| Compound | Symmetry | System | Theory | Remark | Result |
|---|---|---|---|---|---|
| (2×2)-O/Ru(0001) (0.25 ML, hcp hollow) | - | surface Ru atom (bonded to O and 9 Ru, and to Cl of the adsorbate; 1.1 Å below the adsorbate-free surface's top heavy atom; one of 3 alike) beside adsorbed atomic Cl, adsorption density 0.99 nm⁻² | RPBE ΔSCF on r2SCAN+rVV10 geometries | - | binding energy of the Ru 3d5/2 photoemission line (zero at the Fermi level, calibrated using one measured line) 280.20 eV; Ru 3d5/2 binding energy shift relative to the substrate peak 0.20 eV |
| InGaZnO4 | P2/m | P on O's site, with its cations ordered, on the O site with 3 In + 1 Zn neighbours at a mean 2.12 Å, net spin 0 μB at charge +7 and 1 μB at charge +6, in a metastable form at charge +7 | HSE06 | it has rearranged away from the named sites; one charge is never the lowest (negative U); an unsure charge correction; one vibration describes it poorly; from an extrapolated curve; such values missed their lab check | Huang–Rhys S of the final charge state +6 after a vertical transition at the geometry of charge state +7 96 |
| AlN(10-10) passivated with one NH2 group per top-layer Al and one H atom per top-layer N | - | reaction N-AlMe(OiPr)* + N → N-AlMe(OCMe2)* + NH (hydrogen abstraction by a radical; following N-H* + AlMe2(OiPr) → N-AlMe(OiPr)* + CH4; the grafted Al is bonded to one N and one NH2 of the surface), cell area 0.93 nm² | rev-vdW-DF2//r2SCAN+rVV10 | not checked against measurements | overall reaction energy ΔE (isolated reactants → isolated products) 0.31 eV; pre-desorption reaction energy E_rxn (vs. separated reactants) 0.03 eV; energy cost of releasing the product molecule from the surface into the gas phase 0.28 eV |
| gas-phase dissociation AlMe2(SiCl3)⁻ → AlMe2⁻ + SiCl3 | - | - | ωB97M-V//ωB97X-D3(BJ) | not checked against measurements | 0 K dissociation energy 3.37 eV |